First-principles data

| Compound | Case | Functional | Remark | ⁶⁷Zn NQCC (C_Q) [MHz] |
|---|---|---|---|---|
| InGaZnO4 in a low-density amorphous state at 5.24 g/cm³ | Zn atom (bonded to 4 O; 2.70 Å from the defect) (the higher in coupling of 2 such) at interstitial H (charge +1; as a hydroxyl; nearest metals Zn at 2.7 Å, Zn at 2.7 Å, Zn at 2.7 Å, Zn at 3.5 Å and In at 3.8 Å) | LAK on r²SCAN geometries | such values missed their lab check; a learned potential made the glass | 38.8 |